Simulation summary

amorphous phase of In-Ga-Zn-O with 3:1:2 cation stoichiometry, In atom (neighbours O at 2.09, 2.10, 2.13, 2.14 and 2.15 Å; nearest metal Ga at 3.30 Å; 5.22 Å from the defect) at an O vacancy (charge +1; the missing O was bonded to 1 In, 1 Ga and 2 Zn; nearest metals Zn at 2.1 Å, Zn at 2.1 Å, In at 2.5 Å, Ga at 2.9 Å and Ga at 3.2 Å)
functional: DFT-r2SCAN
remark: a learned potential made the glass; it may ionize in a larger cell; this form is never the stable one in HSE06
local s spin magnetization inside the PAW sphere: 0.006 electrons
n$_{p}$↑ − n$_{p}$↓ within the atomic PAW sphere: 0.001 electrons
n$_{d}$↑ − n$_{d}$↓ in the atom's PAW sphere: 0.001 electrons

diamond cubic Si (Fd$\bar{3}$m), F–As defect pair ($\mathrm{F_{i}}$–$\mathrm{As_{Si}}$), charge +1, spin 1/2, about Cs symmetry, nucleus: Si with 4 Si at 2.34 to 2.36 Å, 5.51 Å from the atom with the most spin, mean of 2 alike
functional: r2SCAN on HSE06 geometries
remark: this charge is never the stable one; probably depends on the cell's size; the isotropic part lacks core polarization
²⁹Si Fermi contact term: -25.2 MHz
b(²⁹Si) (A∥ = a + 2b): -1.21 MHz

amorphous phase of In-Ga-Zn-O with 1:2:1 cation stoichiometry, O atom (bonded to 2 Ga and 2 Zn at 1.90 to 2.14 Å), defect-free quenched configuration #2
functional: HSE06 on r2SCAN geometries
remark: such values missed their lab check; a learned potential made the glass
¹⁷O quadrupole coupling constant (C_Q): -2.92 MHz

dissociative electron ionisation of an isolated BBr$_{2}$I molecule giving neutral BBrI, Br⁺ and 2 outgoing electrons
functional: B2GP-PLYP-D3(BJ)//ωB97X-D3(BJ)
remark: not checked against measurements
0 K thermochemical threshold energy: 15.83 eV